Computed values

compound, space group, system, functional, result
CaScSn6, P4/mmm, -, DFT-r2SCAN, Ca 3d contribution to N(EF) in states per eV per Ca atom 0.19; Sc 3d contribution to N(EF) in states per eV per Sc atom 0.74; Sn 5s contribution to N(EF) in states per eV per Sn atom 0.064; Sn 5p contribution to N(EF) in states per eV per Sn atom 0.29
Na2YPuS4, P2/m, -, DFT-r2SCAN, net magnetic moment μ 0.62 μ_B/atom
Pt3Sn2Sb, Cmcm, -, DFT-r2SCAN, spectral extent of optical hyperbolicity 0.00 eV; average interband dielectric loss factor ε″ over the 800–2500 nm band 32
Ba2Rh5Ga4, Fmmm, -, DFT-r2SCAN, electronic DOS at the Fermi energy 0.45 per eV per atom
NaV3O6, P-1, -, r2SCAN+U, saturation magnetization 0.42 T
ScNb4C4, I4/m, -, DFT-r2SCAN, shortest Nb–C distance 2.09 Å; shortest Sc–C distance 2.29 Å
K3BiZn2O6, C2/m, -, r2SCAN shifted to the HSE06 gap, "RI (λ = 589 nm, ⊥ ab plane) 1.91; refractive index at 589 nm for light polarized along b 2.03; real part of the refractive index for E ∥ a at 589 nm 2.03"
TaNb6In, Pm-3, -, DFT-r2SCAN, D(EF) with spin-orbit interaction 0.73 per eV per atom
CaZr5N6, C2/m, -, DFT-r2SCAN, bulk modulus 236 GPa
Ti2Ni2GeSb, I-42d, -, DFT-r2SCAN, interband contribution to ε2 at 0.5 eV 4.4; interband contribution to ε2 at 0.75 eV 3.2; interband contribution to ε2 at 1 eV 1.7; interband contribution to ε2 at 1.25 eV 2.0; interband contribution to ε2 at 1.5 eV 4.0; interband contribution to ε2 at 2 eV 18
Li6Gd(BO3)3, P21/c, -, DFT-r2SCAN, "m*h,b 1.5 m_e; effective mass of holes at 5° to the bc-plane normal 3.1 m_e; mh at 5° to [001] 6.5 m_e"
CuGeTeO6, C2/c, -, DFT-r2SCAN, first-order pressure coefficient of the electronic gap -27.5 meV/GPa; theoretical derivative of the band gap with respect to ln V 3.16 eV; theoretical V(∂Eg^dir/∂V) 3.00 eV; volume scaling exponent of the magnetic moment -0.05; modulus of hydrostatic compression 115 GPa
MnFe2Ge3, Cmmm, -, DFT-r2SCAN, elastic constant C11 240 GPa; elastic constant C12 43.2 GPa; elastic constant C13 39.6 GPa; elastic constant C22 210 GPa; elastic constant C23 45.4 GPa; elastic constant C33 247 GPa
MoRhPt, I4mm, -, DFT-r2SCAN, interband contribution to ε2 at 0.5 eV 69; interband contribution to ε2 at 0.75 eV 82; interband contribution to ε2 at 1 eV 73; interband contribution to ε2 at 1.25 eV 58; interband contribution to ε2 at 1.5 eV 56; interband contribution to ε2 at 2 eV 35
TiNiAl2, P4/mmm, -, DFT-r2SCAN, formation energy -0.58 eV per atom
Nd3Tb(PO4)4, Cm, -, r2SCAN shifted to the HSE06 gap, refractive index n for 589 nm light polarised at 41° to the c axis 1.72; refractive index at 589 nm for light polarized along b 1.73; 589 nm refractive index along an indicatrix axis inclined at 49° to a 1.81
NaMgBr3, P-6c2, -, r2SCAN+rVV10 shifted to the HSE06 gap, long-wavelength refractive index 1.77; high-frequency relative permittivity 3.14; 589 nm refractive index 1.80; long-wavelength birefringence 0.018; birefringence at 589 nm 0.019; Abbe coefficient 37
NpHIBr, R3m, -, r2SCAN+rVV10, electron band mass 15.00 m_e
LaPrCr2O8, I-4m2, -, r2SCAN+U shifted to the HSE06 gap, "long-wavelength refractive index 2.02; high-frequency relative permittivity 4.08; 589 nm refractive index 2.09; long-wavelength birefringence 0.138; birefringence at 589 nm 0.124; E_onset (direct absorption, α = 1/μm) 2.35 eV"
MoRu2, C2/m, -, DFT-r2SCAN, interband contribution to ε2 at 3 eV 35; interband contribution to ε2 at 5 eV 12
CoIn6Sn2, P-62m, -, DFT-r2SCAN, mean atoms-in-molecules (AIM) basin volume for Co 16.0 Å³; mean atoms-in-molecules (AIM) basin volume for In 23.4 Å³; mean atoms-in-molecules (AIM) basin volume for Sn 29.2 Å³
Pd2Cu3Ag, P4/mmm, -, DFT-r2SCAN, bare Drude plasma energy 5.90 eV; Q_LSP (−ε′/ε″) at 633 nm 0.61; solar-weighted absorptance of an optically thick sample 33 %; visible light transmission (VLT) through a 10 nm film 29 %; spectral extent of optical hyperbolicity 0.00 eV; average interband dielectric loss factor ε″ over the 800–2500 nm band 34
MgPtSn, Pnma, -, DFT-r2SCAN, shortest Pt–Sn distance 2.66 Å; shortest Mg–Pt distance 2.86 Å
Ca2CdAs2, Cmc21, -, r2SCAN+rVV10, average partial charge on calcium by Bader partitioning 1.43 e; average partial charge on cadmium by Bader partitioning 0.25 e; average partial charge on arsenic by Bader partitioning -1.55 e
InIrSe3, P3, -, DFT-r2SCAN, formation energy -0.45 eV per atom
Ba3Ca2Au4Zn2, P-3m1, -, DFT-r2SCAN, CIELAB lightness 87; CIELAB a* -4; CIE b* 9; metric chroma C*ab 10
LiLaOSe, P4/nmm, -, DFT-r2SCAN, effective mass of holes in the a–b plane 0.70 m_e; hole mass parallel to the c-axis 1.8 m_e
C13H13F3N2O4S, P-1, -, DFT-HSE06, theoretical min. direct gap 3.72 eV; theoretical Eg^SOC 3.72 eV
KTl2MgF5, Immm, -, DFT-HSE06, theoretical band gap 4.42 eV
VW4Se10, R3m, -, r2SCAN+rVV10, theoretical band gap 0.00 eV
CeIr3Si2, Imma, 193Ir Mössbauer parameters, DFT-r2SCAN, mean isomer shift δ with respect to metallic iridium -0.24 mm/s
RbSmHgTe3, Cmcm, -, r2SCAN+rVV10, "per-atom electron population of the occupied Rb(4p) states 6.0; rubidium 4p band centre (filled states only, valence band top at zero) -11.30 eV; per-atom electron population of the occupied Sm(5d) states 1.9; per-atom electron population of the occupied Hg(5d) states 9.9; mercury 5d band centre (filled states only, valence band top at zero) -7.12 eV; per-atom electron population of the occupied Te(5s) states 1.8"